Computed values

Within r²SCAN+U, Cu₃Mn₃Te₂O₁₆ (space group Cm) is found to have a cell volume per atom of 11.1 Å³/atom.

Within r²SCAN, TcAlSi (space group P4/nmm) is found to have an electron eff. mass (ab plane) of 0.81 m₀ and an electron effective mass along c of 0.44 m₀.

Within r²SCAN, Ti3TaFe8 (space group R3m) is found to have a cell volume per atom of 13.3 Å³/atom.

V4Cr2C3S3 (space group C2/c) was studied in r²SCAN, where its calculated energy gap equals 0.00 eV.

Within r²SCAN, BaCaZnS₃ (space group Cmcm) is found to have a calculated rate of change of the minimum vertical gap with the natural logarithm of volume of 0.88 eV and a B of 40.7 GPa.

Within GW (G₀W₀@r²SCAN), dolomite-type SrSn(BO₃)₂ is found to have a calculated energy gap of 6.93 eV.

Cu₆SnGe (space group P6̄m2) was studied in r²SCAN, where its density of states at the Fermi level with spin-orbit coupling equals 0.25 per eV per atom.

Within r²SCAN, Y₂RuIr (space group P4/mmm) is found to have an interband imaginary permittivity ε″ at 3 eV of 8.8 and an interband imaginary permittivity ε″ at 5 eV of 10.

Within r²SCAN shifted to the HSE06 gap, BaSr₃O₄ (space group Cmmm) is found to have a long-wavelength refractive index of 1.86, an electronic dielectric constant of 3.44, a refractive index at a wavelength of 589 nm of 1.89, a long-wavelength birefringence of 0.000, a birefringence (λ = 589 nm) of 0.001 and a constringence of 33.

RbSnH3 (space group Pnma) was studied in r²SCAN shifted to the HSE06 gap, where its refractive index na at 589 nm equals 2.07, its index of refraction along b at a wavelength of 589 nm equals 2.21 and its index of refraction for c-polarized light (589 nm) equals 2.06.

C₉H₁₅NO₇ (space group Cc) was studied in r²SCAN+rVV10 shifted to the HSE06 gap, where its refractive index at 589 nm in a direction 30° from the a axis equals 1.56, its index of refraction along b at a wavelength of 589 nm equals 1.61 and its refractive index (589 nm, 27° from c) equals 1.66.

La₂Zn₃In₃ (space group Pmmm) was studied in r²SCAN, where its average Bader charge of La equals 1.24 e, its average Bader charge of Zn equals -0.42 e and its average Bader charge of In equals -0.41 e.

The 193Ir Mössbauer effect in La₂Ir₄SnSi₃ (space group P4̄m2) was studied in r²SCAN, where its mean IS (vs. metallic Ir) equals 0.44 mm/s.

Within r²SCAN, Mn₂Pt₅In (space group Pbam) is found to have a plasma frequency of 3.97 eV, a r.m.s. Fermi speed of 5.93 ×10⁵ m/s, a bulk resistivity × electron mean free path of 20.4 ×10⁻¹⁶ Ω m², a minimum plasma frequency of 3.88 eV, a largest principal plasma frequency of 4.04 eV and a ρλ product along the best axis of 18.4 ×10⁻¹⁶ Ω m².

RbKCu2F8 (space group I-4) was studied in r²SCAN, where its average Bader charge of Rb equals 0.93 e, its average Bader charge of K equals 0.92 e, its average Bader charge of Cu equals 1.58 e and its average Bader charge of F equals -0.63 e.

Fe₂PdPt₄Cu (space group P4mm) was studied in r²SCAN, where its relative change in magnetic moment per unit volumetric strain, (dM/M)/(dV/V) equals 0.40 and its B equals 217 GPa.